Simulation summary

| crystal | system | theory | remark | shortest bond from adsorbate H to surface Ti [Å] | largest change in Si-H bond length on adsorption [Å] | largest change in Si-N bond length on adsorption [Å] | largest change in C-N bond length on adsorption [Å] |
|---|---|---|---|---|---|---|---|
| SiH2(NHtBu)2 adsorbed on chlorinated rutile TiO2(110), with 2.6 terminal Cl and 2.6 bridging Cl per nm² | coverage 0.44 per nm², intact | r2SCAN+rVV10 | at best metastable, as a reacted form is lower in r2SCAN+rVV10; a bond of the surface opens | 2.04 | 0.054 | -0.032 | 0.010 |